We ran TASK on (V_O + N) near the interface of amorphous SiO2 with overlying monoclinic HfO2(001) (5.9 Å from interface 1, on the monoclinic HfO2 side) (remark: one site in one model; one charge is only metastable; the same calculation in HSE06 missed its lab check) and found that its transition level above valence band of monoclinic HfO2 (+4/+3) is -0.02 eV.